1. Co1 Cu5 Ti6 in Cmm2, (010) slab, 6.5 Å film: DFT (r2SCAN) work function 4.25 eV
2. MoCoGe4 in Pmc21, (110) surface, 9.5 Å film: HISS work function 4.82 eV
3. La1 Ni4 Sn2 Y1 in P-6m2, (11-20) slab, 6.5 Å film: vdW-DF work function 3.34 eV
4. nickel disulfide (NiS2), slab cut parallel to the (100) plane, about 9 Å thick: DFT (r2SCAN) work function 5.22 eV
5. Sc3Cu4Si2 in P-62m, (10-10) surface, 5.5 Å film: WC work function 3.07 eV
6. MgFe4Sn6 in I-42m, (100) surface, 9.8 Å film: DFT (r2SCAN) work function 4.30 eV
7. MgY4In3 in I4/mmm, (100) surface, 10.5 Å film: DFT (r2SCAN) work function 3.69 eV
8. Ca1 Sr8 in I4/mmm, (101) slab, 10.6 Å film: TASK work function 2.18 eV
9. Y2SiS in I41/amd, (110) surface, 9.9 Å film: DFT (r2SCAN) work function 3.72 eV
10. CrAl in Imma, (110) surface, 3.7 Å film: DFT (PBEsol) work function 4.25 eV
11. Mo6 Nb3 W1 in P2_1/m, (010) slab, 9.0 Å film: DFT (PBEsol) work function 4.54 eV
12. Ir5 Mg1 W4 in P4/mmm, (110) slab, 3.9 Å film: hybrid DFT (HSE06) work function 4.61 eV
13. RuRhAlSi in F-43m, (110) surface, 6.2 Å film: DFT (PBEsol) work function 4.90 eV
14. O3-LiMoO2, (10-10) slab, 6.4 Å film: vdW-DF work function 3.58 eV
15. Rh3 Ti2 Y1 in P4/mmm, (110) slab, 8.7 Å film: r²SCAN+SOC work function 3.81 eV
16. CaCo2BP in I4mm, (100) surface, 3.6 Å film: HSE12s work function 3.15 eV